transition-state theory on ωB97M-V//r²SCAN+rVV10 (no better than guessing on published processes) run on Si0.5Ge0.5(100)-(2×1), with one H on each dimer atom versus amorphous HfO2 with 6.7 OH per nm², initial uptake of tetrakis(dimethylamido)hafnium after the inhibitor (dimethylamino)trimethylsilane (100 Pa; a layer with a one-molecule gap in each cell wherever it stays), precursor pressure at the surface 10 Pa (remark: r2SCAN+rVV10 missed its lab check on sticking probabilities; first steps on ideal surfaces, not a film's selectivity; one patch of a glass that a learned potential made; this approach missed its lab check on selectivity; uptake on H-terminated SiGe may be too low; uptake on HfO2 is rough) finished: log10 of the uptake rate on H-terminated SiGe over that on HfO2 (150 °C) = -4.4, log10 of the uptake rate on H-terminated SiGe over that on HfO2 (250 °C) = -4.8, log10 of the uptake rate on H-terminated SiGe over that on HfO2 (350 °C) = -5.0